Simulation summary

1. Au$_{5}$Hf$_{3}$ in P4/mmm: r²SCAN states at the Fermi level 0.45 per eV per atom